r²SCAN+rVV10 gives chalcopyrite CuGaTe2 (I-42d) a VB1–VB2 splitting of 0.00 eV. r2SCAN meta-GGA predicts that monoclinic Bi2La2O7 (P2_1) has a VB1–VB2 splitting of 0.20 eV. r²SCAN+rVV10 predicts that monoclinic BeTlCl3 (C2/m) has a VB1–VB2 splitting of 0.22 eV. r2SCAN meta-GGA gives rhombohedral Y3ErLi4Se8 (R-3m) a VB1–VB2 splitting of 0.03 eV. r2SCAN meta-GGA predicts that half-Heusler PtHfGe has a VB1–VB2 splitting of 0.00 eV. r²SCAN+rVV10 gives Na2Tl3AgCl6 (C2/m) a VB1–VB2 splitting of 0.03 eV. r²SCAN+rVV10 gives tetragonal SnGaAgSe4 (I-4) a VB1–VB2 splitting of 0.00 eV. r²SCAN+rVV10 predicts that ZnBeTe2 (Pmn21) has a VB1–VB2 splitting of 0.03 eV. r²SCAN+rVV10 gives orthorhombic CdNaRb2Cl5 (Cmc2_1) a VB1–VB2 splitting of 0.00 eV. r2SCAN meta-GGA predicts that orthorhombic calcium carbonate (CaCO3) (Pnma) has a VB1–VB2 splitting of 0.07 eV. r²SCAN+rVV10 gives cubic Ca3AsBr3 (Pm-3m) a VB1–VB2 splitting of 0.00 eV. r²SCAN+rVV10 predicts that C16H12CdN6S4 (P21/c) has a VB1–VB2 splitting of 0.00 eV. r²SCAN+rVV10 gives triclinic ordered Ba2SiTe2.5Se1.5 (P1) a VB1–VB2 splitting of 0.23 eV. r²SCAN+rVV10 gives triclinic C15H17N5O (P-1) a VB1–VB2 splitting of 0.08 eV. r2SCAN meta-GGA predicts that monoclinic PaLi5Se5 (C2/m) has a VB1–VB2 splitting of 0.01 eV. r2SCAN meta-GGA gives tetragonal cesium uranate (Cs2UO4) (I4/mmm) a VB1–VB2 splitting of 0.29 eV.